Computed values

−0.5%-strained surface with HO–Si(O)–Si–CCH dimers by VASP (PBE, half hole) => Si 2p core-level shift of the left atom 1.12 eV, ΔEB(Si 2p) of the right atom 0.35 eV
HS–Si–CH2–Si–NH2 surface dimer under −1% strain by r2SCAN ΔSCF with a full core hole => Si 2p core-level shift of the left atom 0.87 eV, ΔEB(Si 2p) of the right atom 0.69 eV
H3CO–Si–Si–NH2 surface dimer under +1% strain by r2SCAN ΔSCF with a full core hole => Si 2p core-level shift of the left atom 0.75 eV, ΔEB(Si 2p) of the right atom 0.51 eV